{"compound": "ScGaIn₂O₆", "space_group": "R3", "method": "DFT-HSE06", "remark": "doubtful: it includes the strain energy of another functional's geometry", "ΔE_mix vs. R3c ScInO₃ and R3c GaInO₃ [meV/atom]": 4.469}